Calculated properties

r²SCAN predicts that Y2Rh5Zn2Sn (P4/mbm) has a Fermi-level DOS including spin-orbit effects of 0.52 per eV per atom.
r2SCAN+rVV10 predicts that beta-PdCl2 (R-3) has a hole effective mass mh* in the (001) plane of 12 m₀ and a c-axis hole mass mh,c of 7.1 m₀.